Computed values

adsorption structure of Si2Cl6 on bare, non-hydroxylated m-HfO2(001), non-dissociative adsorption, θ = 0.95 nm⁻² / r²SCAN+rVV10 (remark: the surface is metastable, as it has a lower form; at best metastable, as a reacted form is lower in r2SCAN+rVV10) / net Bader charge on the adsorbate: 0.18 e / vacuum level shift on adsorption: 0.58 eV
CH2OH adsorbed on Mo(110) precovered with 8.0 O per nm², 1.12 nm² cell / rev-vdW-DF2 / net Bader charge on the adsorbate: -0.36 e / work function change on adsorption: -0.59 eV / highest harmonic wavenumber of the adsorbate: 3627 cm-1
NH3 adsorbed on Ru(0001) precovered with 1.9 Me-amd per nm², 1.59 nm² cell, Me-amd: N,N'-dimethylacetamidinate / rev-vdW-DF2 / net Bader charge on the adsorbate: 0.08 e / work function change on adsorption: -0.21 eV / highest harmonic wavenumber of the adsorbate: 3419 cm-1
iodine adatom on CO-precovered rhodium (111) (9.9 × 10¹⁴ CO per cm²), A = 1.01 nm² / rev-vdW-DF2 / net Bader charge on the adsorbate: 0.13 e / work function change on adsorption: -0.44 eV / highest harmonic wavenumber of the adsorbate: 128 cm-1